DFT results

Task: estimate the DD-PBE0 on HSE06 geometries result for Si on Ga's site next to a vacancy of Ga in zinc-blende GaAs in F-43m (charge -1, spin 1/2, about C1 symmetry, nucleus: As with 4 Ga at 2.45 to 2.47 Å, 4.09 Å from the atom with the most spin).
Answer: arsenic-75 quadrupolar coupling constant C_Q 9.64 MHz and integrated spin magnetization in the atom's Voronoi volume 0.034 electrons